| Compound | Space group | System | Method | Remark | Result |
|---|---|---|---|---|---|
| dimerized Si(100)-(2×1) with one terminal Si-H bond per dimer atom | - | etch step (*Si)2(*SiH)SiF + HF(g) → (*Si)(*SiH)SiF2 + *SiH (HF breaking the Si-Si back bond; biaxially strained by +2%), periodic slab with a lateral area of 1.23 nm² | HSE06-D3(BJ)//r2SCAN+rVV10 | not checked against measurements | adsorption energy before reaction (negative if bound) -0.33 eV; reaction energy (from the separated reactants to the product) -0.74 eV |
| orthorhombic Hf0.5Zr0.5O2(100) film on an amorphous SiO2 substrate | - | Hf atom (bonded to 7 O at 1.91 to 2.48 Å; 2.2 Å from the defect's centre; 1.1 Å into the orthorhombic Hf0.5Zr0.5O2 from the interface) at an O vacancy (charge +2; 1.8 Å into the orthorhombic Hf0.5Zr0.5O2 from the interface) in a stack | r2SCAN ΔSCF on HSE06 geometries | atoms' shifts narrowly missed their lab check; one small model of the interface; the alloy is an ordered stand-in; the frozen core made Hf's shifts 21% too large in test molecules | core-level Hf 4f binding-energy shift (relative to the mean line inside the orthorhombic Hf0.5Zr0.5O2 without the defect) 0.68 eV |
| clean (110) surface of tungsten | - | one impact of a neutral 5 eV H atom, at normal incidence, aiming point 0.1 Å from the highest W atom, line of incidence 0.10 Å from surface W and 1.48 Å from W at a depth of 2.1 Å, substrate at 0 K | r2SCAN molecular dynamics | one trajectory, not a mean; leaves out the loss to the electrons, which may be larger | kinetic energy of the atoms that stay (at the run's end, after 74 fs) 0.01 eV; gain in potential energy (at the run's end, after 74 fs) 0.07 eV; energy carried off by the damping that stands for the surrounding solid (at the run's end, after 74 fs) 0.00 eV |
| a-InGaZnO4 obtained at a quenching rate of 3 K ps⁻¹ | - | H atom (of a hydroxyl; nearest O at 0.968 and 2.46 Å; its O has Zn at 1.96 Å (which has 4 O), Zn at 2.01 Å (5 O)) at an O vacancy holding two H (charge +2; as one H on metal and a hydroxyl; the missing O was bonded to 1 In, 1 Ga and 1 Zn; nearest metals In at 2.0 Å, Ga at 2.0 Å, Zn at 2.5 Å, Zn at 2.9 Å and Ga at 2.9 Å) | HSE06 on r2SCAN geometries | such values missed their lab check, which had only other elements; a learned potential made the glass | quadrupole coupling C_Q of ²H 0.296 MHz; field-gradient asymmetry η 0.02 |
| Si at the Σ13 (510)[001] symmetric tilt grain boundary in bcc Mo | - | areal solute density 1/0.76 nm⁻² | RPBE | only its sign in r2SCAN was checked against measurements | Rice-Wang change in the work of separation per solute atom (negative if embrittling) (solute at its most stable site on either fracture surface) -0.66 eV |
| anatase TiO2 co-doped with 1 Sc and 1 V on Ti sites per 8 formula units | - | lowest-energy arrangement identified, zero stress, space group P-42m | r2SCAN+rVV10 | not checked against measurements | shortest lattice constant 3.771 Å; middle lattice constant 3.771 Å; longest lattice constant 9.653 Å; volume per formula unit 34.32 Å³; largest displacement from an ideal site 0.13 Å |
| pristine NiSi(010) (Pnma, b < a, c) | - | etch step CHF3(g) → CHF2 (on 1 Si) + F (on 1 Si) (CHF3 breaking its C-F bond), lateral cell area of 1.13 nm² | transition-state theory on RPBE//r2SCAN+rVV10 | not checked against measurements; a structure isn't fully relaxed; the surface is metastable, as it has a lower form | log10 of the rate of crossing the barrier in s⁻¹ (from the gas at 1 Torr, per free site, 25 °C) -17.1; log10 of the rate of crossing the barrier in s⁻¹ (from the gas at 1 Torr, per free site, 250 °C) -8.7; log10 of the rate of crossing the barrier in s⁻¹ (from the gas at 1 Torr, per free site, 600 °C) -4.0 |
| amorphous oxide with a metal composition of In:Ga:Zn = 5:1:6 | - | O atom (of a hydroxyl; neighbours In at 2.14 Å (which has 5 O), In at 2.20 Å (6 O), Zn at 2.47 Å (5 O); H at 0.994 Å; 0.99 Å from the defect) at interstitial H (charge +1; as a hydroxyl; nearest metals In at 2.5 Å, In at 2.7 Å, In at 2.7 Å, Zn at 2.8 Å and Zn at 3.0 Å) | LAK ΔSCF on r2SCAN geometries | a learned potential made the glass; without the cell's charged background, about 0.2 eV higher per unit of positive charge | core-level O 1s binding-energy shift (relative to its element's mean in the defect-free film) 1.31 eV |
| oxygen interstitial in the subsurface region of Cu(110) | - | 1.8 O/nm², most stable site at a depth of 2.15–4.3 Å | r2SCAN+rVV10 on rescaled rev-vdW-DF2 geometries | the same calculation in rev-vdW-DF2 missed its lab check on pure metals | absorption energy (O taken from gaseous H2O minus H2, negative if exothermic) 2.49 eV; energy relative to O on the surface 1.91 eV |
| gas-phase dissociative ionization e⁻ + CH2NH2 → CH2=NH + H⁺ + 2 e⁻ | - | parent molecule: aminomethyl radical | PBE0-D3(BJ)//ωB97X-D3(BJ) | not checked against measurements | thermochemical threshold energy at 0 K 15.38 eV |
| clean (111) surface of platinum | - | one impact of a neutral 4 eV Xe atom, angle to normal: 45°, impact parameters: 1.17 Å and 1.94 Å (two top-layer Pt atoms), slab temperature: 0 K, time: at max. force on projectile | r2SCAN | not checked against measurements; one trajectory, not a mean | potential energy (relative to the slab at rest and the projectile far away) 1.82 eV |
| AsH3 adsorbed on hydroxylated monoclinic HfO2(-111), with 2.3 terminal OH and 2.3 bridging OH per nm² | - | coverage 0.76 per nm², intact | r2SCAN+rVV10 | - | shortest bond from adsorbate As to surface Hf 2.99 Å; largest change in As-H bond length on adsorption -0.015 Å |
| planar-constrained hexagonal h-Al0.67Sc0.33N with 16.7% of the cations replaced by Ga | - | pinned to the wurtzite polymorph's (0001) surface mesh, biaxial in-plane strain of 0%, cation disorder from a single Al24Sc16Ga8N48 SQS | r2SCAN+rVV10 | not checked against measurements | lattice constant a 3.270 Å; lattice constant c 4.573 Å |
| O-site N dopant in a-In2O3 | - | 4-fold O site, pre-defect In–O distances 2.12/2.13/2.26/2.36 Å | HSE06 | a learned potential made the glass; not checked against measurements, and a related check on crystals missed; one site in one model | reaction energy of filling the O vacancy (negative if favourable) (from ½N2, charge 0 when empty and -1 when filled, Fermi level at the conduction band minimum) 0.94 eV; reaction energy of filling the O vacancy (negative if favourable) (from ½N2, charge +2 when empty and -1 when filled, Fermi level at the conduction band minimum) 1.40 eV |
| freestanding anatase (I41/amd) TiO2 (101) slab with 2 cation layers | - | clean slab | one-shot HSE06 on r2SCAN+rVV10 orbitals and geometries | not checked against measurements; these methods wrongly put other TiO2 phases below rutile | energy relative to the bulk rutile (P42/mnm) phase 213.6 meV per cation; energy of the crystal that it was cut from relative to the bulk rutile (P42/mnm) phase -90.5 meV per cation |
| aqueous-phase Ge(OH)3-NH2 | - | reactant, before attack at the bond written as a dash | ωB97M-V/SMD//B3LYP-D4 | - | Ge-N Wiberg bond order (bond to the leaving group) 0.89; intrinsic atomic orbital charge on the central Ge 1.74 e; intrinsic atomic orbital charge on the leaving N -0.99 e; HOMO energy -10.441 eV; LUMO energy (may be a diffuse state) 0.581 eV |
| amorphous Si3N4 with 4.3 NH2 and 4.3 NH per 100 Å² of surface | - | reaction N-H* + Mo(NtBu)2(NMe2)2 → N-Mo(NtBu)2(NMe2)* + HNMe2 (Mo(NtBu)2(NMe2)2 = bis(tert-butylimido)bis(dimethylamido)molybdenum) at a full inhibitor layer of acetic acid (bound by AcOH + NH2* → C2H3O2* + NH3; 4.3 per nm²), 1.16 nm² supercell, gas pressure 10 Pa | transition-state theory on optB88-vdW//r2SCAN+rVV10 | not checked against measurements; an unconfirmed saddle; crowded by its periodic images; its edge-sharing tetrahedra may be unusually reactive; one patch of a glass that a learned potential made; the slab has a lower form; with estimated vibrations | Arrhenius activation energy of the reaction from the adsorbed state (250 °C) 2.15 eV; log10 of the rate constant of the reaction from the adsorbed state in s⁻¹ (250 °C) -10.1 |
| aqueous cleavage of the Si-Si bond of SiH(OSiH3)2-SiH3 (a cluster model of silicon's native oxide) by water | - | associative route in pure H₂O, 3 explicit waters in addition to the reactants | ωB97M-V/C-PCM//B3LYP-D4 | this method missed its lab check; the change with temperature is unreliable | log10 of the Eyring rate per bond in s⁻¹ (80 °C, in pure water) -5.1; log10 of the Eyring rate per bond in s⁻¹ (160 °C, in pure water) -3.5 |
| (Zn, Ti)-codoped w-GaN with Zn on 16.7% and Ti on 16.7% of cation sites | - | (0001)-oriented film at -2% biaxial strain, single Ga32Zn8Ti8N48 special quasirandom structure | LDA | not checked against measurements | electromechanical coupling kt² 1.0 % |
| Al at the Rh/β-Si3N4 coincidence phase boundary, (111) plane of Rh against (0001) plane of β-Si3N4 | - | lowest-energy site, one solute atom per 1.56 nm², 25:3 surface unit cell match, twist angle 30°, Si3N4 strain 2% and 2% | r2SCAN | an idealized interface, with no sites tried inside the Si3N4 | shortest Al-Rh distance from the solute 2.66 Å; Bader charge of the Al solute 2.14 e; Hirshfeld magnetic moment of the Al solute 0.00 μB; Voronoi volume of the Al solute 13.6 Å³ |
| ligand dissociation step (cyclo[C(CHCH3)CHCHCHCH])Ir(CHD)(ad) → cyclo[C(CHCH3)CHCHCHCH](ad) + Ir(CHD)(ad) on the (111) facet of Ir | - | chd: 1,3-cyclohexadiene | harmonic transition-state theory on RPBE//rev-vdW-DF2 | - | log10 of the forward rate constant in s⁻¹ (200 °C) 11.2; log10 of the forward rate constant in s⁻¹ (300 °C) 11.7; log10 of the forward rate constant in s⁻¹ (400 °C) 12.1; log10 of the backward rate constant in s⁻¹ (300 °C, per site at unit coverages) 0.1 |
| amorphous oxide with a metal composition of In:Ga:Zn = 2:1:2 | - | 28 In atoms, melt-quench model no. 3, without defects | r2SCAN | not checked against measurements; a learned potential made the glass | standard deviation over atoms of the initial-state In 1s shift 0.25 eV; lowest initial-state In 1s binding-energy shift (relative to their mean) -0.55 eV; highest initial-state In 1s binding-energy shift (relative to their mean) 0.42 eV |
| isolated Nb atom on unsupported graphene with a 21.8° tilt GB made up of five- and seven-membered rings | - | - | HSE06+rVV10 on r2SCAN+rVV10 geometries | the same calculation in r2SCAN+rVV10 missed its lab check | binding energy (at its deepest site, against the free atom, positive if bound) 2.26 eV; energy relative to the free atom (at the transition state for passing through) 2.54 eV; energy relative to an adatom on the pristine sheet (at its deepest site) -1.06 eV; energy relative to an adatom on the pristine sheet (at the transition state for passing through) 3.74 eV |
| threefold-coordinated C atom with one dangling bond and three Si neighbours, near the interface between SiO2 and the polar (0001) and (000-1) faces of 4H-SiC (model no. 4) | - | 0.8 Å into the 4H-SiC from interface 2, the C face, (000-1), of 4H-SiC against SiO2, total charge 0, reaction: C• + H2 → C-H + H | HSE06 | one path at one site in one model; this method missed its lab check | energy of the initial state relative to the neutral dangling bond alone and H2 in the gas 0.33 eV; energy of the transition state relative to the neutral dangling bond alone and H2 in the gas 0.90 eV; energy of the final state relative to the neutral dangling bond alone and H2 in the gas 0.30 eV; reaction energy from separated reactants to separated products 0.12 eV |
| reaction Al(EtCp)I* → Al(EtCp)* + I* on Al/Ni-terminated NiAl(110) | - | - | harmonic transition-state theory on r2SCAN+rVV10//rev-vdW-DF2 | the same calculation in rev-vdW-DF2 missed its lab check on barriers; no saddle was found on the path | log10 of the backward rate constant in s⁻¹ (300 °C, per site at unit coverages) 6.7 |
| CoSi2 | Fm-3m, no. 225 | Ag impurity, rich conditions defined by equilibrium with the elemental solids or by vacancy formation energies falling to zero, other intermetallic or compound phases disregarded | optB86b-vdW on r2SCAN geometries | not checked against measurements; this route is in doubt | equilibrium activation energy of diffusion as an interstitial, from its most stable site (Co-rich) 3.25 eV; equilibrium activation energy of diffusion as an interstitial, from its most stable site (Si-rich) 3.49 eV |
| α-BeO | - | interstitial fluorine (F_i) diffusion, path: the lowest for long-range travel within one plane, charge -1 | PBEsol | a rival form or path lies close; not checked against measurements | lowest principal value of the saddle's elastic dipole less the ground state's orientation average (positive if it expands the crystal) -3.4 eV; middle principal value of the saddle's elastic dipole less the ground state's orientation average (positive if it expands the crystal) -2.0 eV; highest principal value of the saddle's elastic dipole less the ground state's orientation average (positive if it expands the crystal) 12.2 eV |
| elementary step Al(C2H5)F* → AlF* + C2H5* on RhAl(110) with mixed Al/Rh termination | - | - | RPBE//rev-vdW-DF2 | this method puts whole depositions too far uphill | reaction energy (each species adsorbed separately) 0.28 eV |
| interstitial hydrogen near the interface between Si3N4 and Si(001) | - | 0.5 Å into the Si from interface 1, bonded to 1 N at charge +1, bonded to 1 Si at charge -1, Fermi level at the VBM of Si, against H2 molecules | HSE06 | one site in one model; its depth differs with its charge; not checked against measurements | formation energy (charge +1) -0.39 eV; formation energy (charge -1) 1.45 eV |
| Mg at the Σ3 symmetric tilt boundary with (112) boundary plane and [1-10] tilt axis in fcc Rh | - | areal solute density 1/0.71 nm⁻² | RPBE | the same calculation in r2SCAN missed its lab check | segregation energy from a substitutional site in bulk Rh (negative if bound) (most stable site) -0.20 eV |
| MoS2 monolayer with an F adatom density of 1.4 nm⁻² | - | reaction F(g) → F(surface), lateral cell area of 1.40 nm² | r2SCAN+rVV10 | not checked against measurements | mean reaction energy (from zero up to this coverage) -1.80 eV |
| aqueous cleavage of the Si-O bond of Si(OSi(OH)3)2(OH)-OSi(OH)3 (a cluster model of SiO2) by OH⁻ | - | associative pathway, 3 additional explicit waters, etchant concentration 1 mol/L | ωB97M-V/SMD//B3LYP-D4 | this method missed its lab check | electronic energy of the reactant complex relative to the separated reactants -130.4 kJ/mol; electronic energy of the first transition state relative to the separated reactants (Si-O forms) -80.9 kJ/mol; electronic energy of the first intermediate relative to the separated reactants (adduct) -82.5 kJ/mol; electronic energy of the second transition state relative to the separated reactants (H transfer) -81.9 kJ/mol; electronic energy of the second intermediate relative to the separated reactants (adduct) -103.3 kJ/mol; electronic energy of the third transition state relative to the separated reactants (Si-O breaks) -75.8 kJ/mol |